Simulation summary

p(2×2) asymmetric-dimer reconstruction of clean Si(100), surface Si atom (bonded to 3 Si, and to Ru of the adsorbate; 0.2 Å below the adsorbate-free surface's top heavy atom) beside intact adsorbed RuCp2, 0.85 nm⁻² coverage | PBEsol ΔSCF on r2SCAN+rVV10 geometries (remark: its lab check passed, but had no case like this; partly dissociated, with a bond stretched by over 18%) | core-level Si 2p3/2 binding energy (from the vacuum level of the adsorbate-free surface, calibrated to one measured line) 104.25 eV | core-level Si 2p3/2 binding-energy shift (relative to the substrate's own line) -0.09 eV
surface of dried amorphous SiO2, with exposed Si atoms under strain and 1.4 free OH per square nanometre, surface Si atom (bonded to 4 O, and to N of the adsorbate; 1.4 Å below the adsorbate-free surface's top heavy atom) beside intact adsorbed SiMe2(NMe2)2, 0.69 nm⁻² coverage | r2SCAN ΔSCF on r2SCAN+rVV10 geometries (remark: its lab check passed, but had no case like this; one small patch, and a learned potential made the glass; the surface is metastable, as it has a lower form) | core-level Si 2p3/2 binding energy (from the vacuum level of the adsorbate-free surface, calibrated to one measured line) 109.09 eV | core-level Si 2p3/2 binding-energy shift (relative to the substrate's own line) 0.28 eV | initial-state part of the Si 2p3/2 shift (relative to the substrate's own line) 0.73 eV | final-state (screening) part of the Si 2p3/2 shift (relative to the substrate's own line) -0.45 eV
clean NiSi(010) (Pnma setting, b the shortest axis), surface Si atom (bonded to 4 Ni and Si, and to As of the adsorbate; 0.1 Å above the adsorbate-free surface's top heavy atom) beside reacted AsH3 (split into AsH (on Ni and Si) and 2 × H (on Si)), 0.89 nm⁻² coverage | RPBE ΔSCF on r2SCAN+rVV10 geometries (remark: its lab check passed, but had no case like this; the thin slab distorts; the surface is metastable, as it has a lower form; other products may be lower) | core-level Si 2p3/2 binding energy (from the Fermi level, calibrated to one measured line) 99.49 eV | core-level Si 2p3/2 binding-energy shift (relative to the substrate's own line) -0.18 eV